r²SCAN + SOC gives TaPtGa in F-43m a VB spin splitting of 320 meV, a conduction-band spin splitting of 0.00 meV and a conduction-band spin-splitting constant α of 0.25 eV Å.
r²SCAN + SOC gives Ir2NbYSb2 in Pmn21, orthorhombic a VB spin splitting of 0.00 meV and a conduction-band spin splitting of 32 meV.